First-principles data

At the r2SCAN+rVV10 level, the (211) surface of La3PtI3 (I4132) shows a work function Φ of 3.02 eV.
According to r2SCAN+rVV10, Ba₃Bi₂Se₆ (C2/m, No. 12) has a ΔH_f of -1.47 eV/atom.
At the PBE0 level, Sr₇Mg₁₆VO₂₄ (P1, No. 1) shows a theoretical energy gap of 3.99 eV.
At the HSE06 level, ScSeF (Cmcm, No. 63) shows a theoretical minimum vertical gap between the valence and conduction bands of 2.72 eV and a theoretical SOC-corrected band gap of 2.34 eV.
According to r2SCAN+rVV10, VSe₅ (C2/m, No. 12) has an E_exf per unit area of 20.4 meV/Å^2 and an E_exf (no vdW term) of 2.94 meV/Å^2.
At the G₀W₀@HSE06, with spin-orbit coupling where it matters, averaged at 300 K, over all directions level, In₂GeSe (I4̄2d, No. 122) (start: HSE06, carriers: electrons) shows a mean G₀W₀ electron effective mass of 0.04 m_e.
According to r2SCAN+U, at the ground state's structure, monoclinic Rb₂KYF₆ has a Ce(III) 5d level depth below E_C (est.) of 0.45 eV.
At the r2SCAN+rVV10 level, δ-SrSiO₃ shows a net spin moment of 0.00 μ_B/atom.
According to r2SCAN, MnCo₅Ga₂ (P4/mmm, No. 123) has a largest atom-resolved magnetic moment of 3.26 μB, a saturation magnetization of 1.29 T, an absolute value of the spin polarization at E_F of 6 % and an energy of the lowest non-ferromagnetic order relative to the ferromagnetic state of 102 meV per magnetic atom.
According to r2SCAN, Ti₅Al₂CN₂ (R3m, No. 160) has a mean atomic volume of 12.6 Å³ per atom.
At the r2SCAN level, the (210) surface of Ba2DyBiO6 (Fm-3m) shows a surface energy of 1.25 J m-2.
At the HSE06 level, ordered Cd₀.₂Zn₀.₈Se₀.₈S₀.₂ (I4̄, No. 82) shows a theoretical minimum vertical gap between the valence and conduction bands of 2.38 eV.